MACE-MPA-0 (machine-learned potential) predicts that TaAlB4 [P6/mmm] has a c44 of 73.63 GPa, a Poisson's ratio (Hill) of 0.304, a polycrystalline longitudinal elastic wave velocity v_l of 7.285 km s⁻¹, a polycrystalline shear wave velocity of 3.863 km s⁻¹ and a Debye temperature from elastic constants of 623.2 K.
PET-OMat-S (machine-learned potential) gives MgYAlPb2 [P3m1] a c44 of 19.00 GPa, a Poisson's ratio (Hill) of 0.316, a polycrystalline longitudinal elastic wave velocity v_l of 3.311 km s⁻¹, a polycrystalline shear wave velocity of 1.717 km s⁻¹ and a Debye temperature from elastic constants of 189.0 K.
PET-OMAD-S (machine-learned potential) predicts that MoCo2Al3 [P4/mmm] has a c44 of 134.7 GPa, a Poisson's ratio (Hill) of 0.304, a polycrystalline longitudinal elastic wave velocity v_l of 6.607 km s⁻¹, a polycrystalline shear wave velocity of 3.506 km s⁻¹ and a Debye temperature from elastic constants of 503.3 K.
PET-OMat-S (machine-learned potential) predicts that NbMoAl10 [P312] has a c44 of 106.9 GPa, a Poisson's ratio (Hill) of 0.179, a polycrystalline longitudinal elastic wave velocity v_l of 7.583 km s⁻¹, a polycrystalline shear wave velocity of 4.741 km s⁻¹ and a Debye temperature from elastic constants of 619.5 K.
PET-MAD-S 1.6 (machine-learned potential) gives RuCuZn [P4/nmm] a c44 of 117.7 GPa, a Poisson's ratio (Hill) of 0.313, a polycrystalline longitudinal elastic wave velocity v_l of 4.946 km s⁻¹, a polycrystalline shear wave velocity of 2.581 km s⁻¹ and a Debye temperature from elastic constants of 367.1 K.
SevenNet-l3i5 (machine-learned potential) gives Zr2N2O [I4/mmm] a c44 of 16.10 GPa, a Poisson's ratio (Hill) of 0.396, a polycrystalline longitudinal elastic wave velocity v_l of 6.704 km s⁻¹, a polycrystalline shear wave velocity of 2.786 km s⁻¹ and a Debye temperature from elastic constants of 356.0 K.
PET-OMat-S (machine-learned potential) predicts that RbGeP [R3m] has a c44 of 18.33 GPa, a Poisson's ratio (Hill) of 0.224, a polycrystalline longitudinal elastic wave velocity v_l of 3.964 km s⁻¹, a polycrystalline shear wave velocity of 2.363 km s⁻¹ and a Debye temperature from elastic constants of 256.9 K.
PBEsol predicts that AgCuZnSiTe4 [I-4] has a c44 of 29.32 GPa, a Poisson's ratio (Hill) of 0.328, a polycrystalline longitudinal elastic wave velocity v_l of 3.756 km s⁻¹, a polycrystalline shear wave velocity of 1.901 km s⁻¹ and a Debye temperature from elastic constants of 210.3 K.
N12 gives IrPdCuAl [F-43m] a c44 of 106.8 GPa, a Poisson's ratio (Hill) of 0.339, a polycrystalline longitudinal elastic wave velocity v_l of 4.958 km s⁻¹, a polycrystalline shear wave velocity of 2.450 km s⁻¹ and a Debye temperature from elastic constants of 345.6 K.
PET-OMAD-S (machine-learned potential) gives Zn2In3AlO8 [R-3m] a c44 of 61.52 GPa, a Poisson's ratio (Hill) of 0.316, a polycrystalline longitudinal elastic wave velocity v_l of 6.157 km s⁻¹, a polycrystalline shear wave velocity of 3.194 km s⁻¹ and a Debye temperature from elastic constants of 466.1 K.
PET-OMat-S (machine-learned potential) gives NaNbO2 [R3m] a c44 of 52.61 GPa, a Poisson's ratio (Hill) of 0.239, a polycrystalline longitudinal elastic wave velocity v_l of 7.079 km s⁻¹, a polycrystalline shear wave velocity of 4.147 km s⁻¹ and a Debye temperature from elastic constants of 608.5 K.
MACE-MPA-0 (machine-learned potential) predicts that Ti2ZnNi3Al2 [P-4m2] has a c44 of 89.18 GPa, a Poisson's ratio (Hill) of 0.337, a polycrystalline longitudinal elastic wave velocity v_l of 5.975 km s⁻¹, a polycrystalline shear wave velocity of 2.966 km s⁻¹ and a Debye temperature from elastic constants of 419.6 K.